r²SCAN run on orthorhombic Pt₃InSb₂ (Cmcm) finished: 450 nm reflectance = 56 %, 550 nm reflectance = 61 %, 633 nm reflectance = 61 %, 650 nm reflectance = 61 %
r²SCAN run on tetragonal La₂Pd₃AgAs₄ (P4̄m2) finished: 450 nm reflectance = 47 %, 550 nm reflectance = 46 %, 633 nm reflectance = 44 %, 650 nm reflectance = 43 %
r²SCAN run on ζ-CoZn₁₃ finished: 450 nm reflectance = 71 %, 550 nm reflectance = 69 %, 633 nm reflectance = 67 %, 650 nm reflectance = 67 %
r²SCAN run on tetragonal Mn₂Co₂Pd₂GaAl (P4̄m2) finished: 450 nm reflectance = 41 %, 550 nm reflectance = 53 %, 633 nm reflectance = 51 %, 650 nm reflectance = 49 %
r²SCAN run on SrCaAgSi3 (Fmmm) finished: 450 nm reflectance = 46 %, 550 nm reflectance = 39 %, 633 nm reflectance = 38 %, 650 nm reflectance = 38 %
r²SCAN run on rhombohedral InCrSe₂ (R3m) finished: 450 nm reflectance = 40 %, 550 nm reflectance = 42 %, 633 nm reflectance = 40 %, 650 nm reflectance = 39 %
r²SCAN run on HfZrIn2 (Cmmm) finished: 450 nm reflectance = 45 %, 550 nm reflectance = 46 %, 633 nm reflectance = 48 %, 650 nm reflectance = 48 %
r²SCAN run on Pd5SbTe (P4/mmm) finished: 450 nm reflectance = 39 %, 550 nm reflectance = 45 %, 633 nm reflectance = 56 %, 650 nm reflectance = 57 %
r²SCAN run on cubic Sc₆Pt₁₃In₄ (Im3̄m) finished: 450 nm reflectance = 55 %, 550 nm reflectance = 52 %, 633 nm reflectance = 52 %, 650 nm reflectance = 51 %
r²SCAN run on BaAuIn (P-62m) finished: 450 nm reflectance = 40 %, 550 nm reflectance = 52 %, 633 nm reflectance = 60 %, 650 nm reflectance = 60 %
r²SCAN+rVV10 run on tetragonal AgGe₂Te₄ (P4̄2m) finished: 450 nm reflectance = 31 %, 550 nm reflectance = 34 %, 633 nm reflectance = 34 %, 650 nm reflectance = 33 %
r²SCAN run on orthorhombic La₃Mg₂Pd₂Si₄ (Immm) finished: 450 nm reflectance = 49 %, 550 nm reflectance = 50 %, 633 nm reflectance = 49 %, 650 nm reflectance = 48 %
r²SCAN run on LaCu5P3 (Cmcm) finished: 450 nm reflectance = 48 %, 550 nm reflectance = 53 %, 633 nm reflectance = 46 %, 650 nm reflectance = 45 %
r²SCAN run on monoclinic Y₃Ag₄Ga₂ (C2/m) finished: 450 nm reflectance = 36 %, 550 nm reflectance = 57 %, 633 nm reflectance = 62 %, 650 nm reflectance = 62 %
r²SCAN run on monoclinic La₈RuIn₂ (C2/m) finished: 450 nm reflectance = 61 %, 550 nm reflectance = 60 %, 633 nm reflectance = 60 %, 650 nm reflectance = 60 %
r²SCAN+rVV10 run on monoclinic Sn₄AsSeS₂ (P2/m) finished: 450 nm reflectance = 63 %, 550 nm reflectance = 64 %, 633 nm reflectance = 62 %, 650 nm reflectance = 61 %
r²SCAN run on tetragonal Hf₂Ru₅ZnB₂ (P4/mbm) finished: 450 nm reflectance = 48 %, 550 nm reflectance = 45 %, 633 nm reflectance = 45 %, 650 nm reflectance = 45 %
r²SCAN run on monoclinic CuAu₅Ga₄ (C2/m) finished: 450 nm reflectance = 69 %, 550 nm reflectance = 73 %, 633 nm reflectance = 74 %, 650 nm reflectance = 74 %
r²SCAN run on Ce3AlC (Pm-3m) finished: 450 nm reflectance = 43 %, 550 nm reflectance = 50 %, 633 nm reflectance = 53 %, 650 nm reflectance = 54 %
r²SCAN run on hexagonal Mn₂AuC (P6₃/mmc) finished: 450 nm reflectance = 48 %, 550 nm reflectance = 53 %, 633 nm reflectance = 60 %, 650 nm reflectance = 61 %
r²SCAN run on orthorhombic Nb₁₂MoAl₃ (Pmmm) finished: 450 nm reflectance = 59 %, 550 nm reflectance = 63 %, 633 nm reflectance = 65 %, 650 nm reflectance = 65 %
r²SCAN run on orthorhombic CaPtSi₂ (Cmcm) finished: 450 nm reflectance = 43 %, 550 nm reflectance = 44 %, 633 nm reflectance = 45 %, 650 nm reflectance = 46 %
r²SCAN run on cubic Co₃InB (Pm3̄m) finished: 450 nm reflectance = 39 %, 550 nm reflectance = 51 %, 633 nm reflectance = 54 %, 650 nm reflectance = 55 %
r²SCAN run on tetragonal Y₂RuIr₃Si₄ (P4̄m2) finished: 450 nm reflectance = 48 %, 550 nm reflectance = 47 %, 633 nm reflectance = 49 %, 650 nm reflectance = 49 %